Calculated properties

B8Ca23HgO24Sb8 (space group P-6m2, No. 187); r²SCANh; net moment 0.00 μB/atom
AlCrS3 (space group P3m1); r²SCAN+rVV10 (remark: the magnetic order is undecided); net moment 0.60 μB/atom
N21Y17Zr2 (space group Pmmm, No. 47); DFT-r2SCAN; net moment 0.00 μB/atom
CdNa2Se4Sn (space group I-4, No. 82); r²SCAN+rVV10; net moment 0.00 μB/atom
SZr2 (space group Pnnm, No. 58); r²SCAN+rVV10; net moment 0.00 μB/atom
AgFeCl3 (space group R-3); DFT-r2SCAN; net moment 0.00 μB/atom
Ba2MgO3 (space group Immm, No. 71); DFT-r2SCAN; net moment 0.00 μB/atom
CNZr2 (space group I41/amd, No. 141); DFT-r2SCAN; net moment 0.00 μB/atom
F5LiZn2 (space group Cmcm, No. 63); DFT-r2SCAN; net moment 0.00 μB/atom
As6Ca6Dy4S3 (space group C2/m, No. 12); DFT-r2SCAN (remark: 4f moments left out); net moment 0.00 μB/atom
Ba2HgTe2 (space group P4/nmm, No. 129); r²SCAN+rVV10; net moment 0.00 μB/atom
CuSiTi (space group P4/nmm, No. 129); DFT (LDA); net moment 0.00 μB/atom
BiCe15O32 (space group Im-3m, No. 229); DFT-r2SCAN (remark: the magnetic order is undecided); net moment 0.02 μB/atom
HfN4Os (space group Cmcm, No. 63); r²SCAN+rVV10; net moment 0.00 μB/atom
perovskite GaO3Y; r²SCAN+rVV10; net moment 0.00 μB/atom
AgIS4W2 (space group P2/c, No. 13); r²SCAN+rVV10; net moment 0.00 μB/atom
magnesium tetraboride (space group Pnma, No. 62); r²SCAN+rVV10; net moment 0.00 μB/atom
LiNSn (space group P63mc, No. 186); r²SCAN+rVV10; net moment 0.00 μB/atom
H2MgO2Sr2 (space group I4/mmm, No. 139); DFT-HSE06; net moment 0.00 μB/atom
Ir2La6Rh (space group C2/c, No. 15); DFT-r2SCAN; net moment 0.00 μB/atom
Co2TcO4(OH)3 (space group P-3); r²SCAN+U+rVV10 (remark: the magnetic order is undecided); net moment 0.23 μB/atom
ScVN (space group P4/nmm); DFT-r2SCAN; net moment 0.11 μB/atom
AgInMg (space group F-43m, No. 216); DFT-r2SCAN; net moment 0.00 μB/atom
AlGaO3 (space group P2/c, No. 13); PBE0; net moment 0.00 μB/atom
CaGe2Li4Mg2N6 (space group P-1, No. 2); DFT-r2SCAN; net moment 0.00 μB/atom
AlGa2Ta (space group I4/mmm, No. 139); DFT-r2SCAN; net moment 0.00 μB/atom
BPt2Y (space group P6222, No. 180); DFT-r2SCAN; net moment 0.00 μB/atom
O48Si23Tc (space group C2, No. 5); DFT-r2SCAN (remark: the magnetic order is undecided); net moment 0.04 μB/atom
CeP2O7 (space group Pa-3); r²SCAN+U; net moment 0.00 μB/atom
SbTe2 (space group P-3m1, No. 164); rev-vdW-DF2; net moment 0.00 μB/atom
O48PoTe12W3 (space group P-1, No. 2); r²SCANh; net moment 0.00 μB/atom
Nb3O4Ti (space group Pm-3n, No. 223); DFT-r2SCAN; net moment 0.00 μB/atom